Computed values

DFT-r2SCAN run on BaIr2Zn3 [Cmcm] finished: formation enthalpy = -0.35 eV/atom
DFT-r2SCAN run on K4SiO4 [P21/c] finished: formation enthalpy = -2.21 eV/atom
DFT-r2SCAN run on IrRh3Nb4 [Pmmm] finished: formation enthalpy = -0.49 eV/atom
DFT-r2SCAN run on TaV [P63/mmc] finished: formation enthalpy = -0.08 eV/atom
r2SCAN+rVV10 run on C12H8Cl2MnN4 [P21/c] finished: formation enthalpy = -0.10 eV/atom
DFT-r2SCAN run on InScCa2O5 [Cmc21] finished: formation enthalpy = -2.93 eV/atom
r2SCAN+rVV10 run on Cd2Sb3I [C2/c] finished: formation enthalpy = -0.22 eV/atom
r2SCAN+rVV10 run on MgY3Ca3Se8 [R-3m] finished: formation enthalpy = -2.12 eV/atom
DFT-r2SCAN run on Zn3Pd12Ta [P4/mmm] finished: formation enthalpy = -0.39 eV/atom
DFT-r2SCAN run on LaCo2Zn [R3m] finished: formation enthalpy = -0.12 eV/atom
r2SCAN+rVV10 run on Y4Sb2AsTe [P2/m] finished: formation enthalpy = -1.57 eV/atom
r2SCAN+U run on FeCO3 [C2/c] finished: formation enthalpy = -1.61 eV/atom [expt.: FeCO3 (siderite, R-3c): formation enthalpy = -740.57 kJ/mol, or -1.5351 eV/atom (298 K)]
DFT-r2SCAN run on ordered TaW0.2Mo0.8 [P4/mmm] finished: formation enthalpy = -0.18 eV/atom
DFT-r2SCAN run on Np2PH2Te [P-3m1] finished: formation enthalpy = -1.06 eV/atom
r2SCAN+rVV10 run on Ag2CsSbSe4 [I222] finished: formation enthalpy = -0.44 eV/atom
DFT-r2SCAN run on ordered SrMg0.5Zn1.5 [Imm2] finished: formation enthalpy = -0.16 eV/atom
r2SCAN+rVV10 run on Cs4AuI2Br [P2/m] finished: formation enthalpy = -1.43 eV/atom
DFT-r2SCAN run on ReThRbN4 [P21/m] finished: formation enthalpy = -0.90 eV/atom
DFT-r2SCAN run on AgPdSb4 [P21/c] finished: formation enthalpy = -0.09 eV/atom
DFT-r2SCAN run on ZrZnCu2S4 [I-42m] finished: formation enthalpy = -0.95 eV/atom
DFT-r2SCAN run on Pt3SrGe2 [P6/mmm] finished: formation enthalpy = -0.71 eV/atom
r2SCAN+U run on CrMgO3 [P-1] finished: formation enthalpy = -2.44 eV/atom
DFT-r2SCAN run on InAu4Sc2Y [R-3m] finished: formation enthalpy = -0.77 eV/atom
DFT-r2SCAN run on CaCN2 [P21/c] finished: formation enthalpy = -0.96 eV/atom [expt.: CaCN2 (R-3m): formation enthalpy = -84 kcal/mol (298 K)]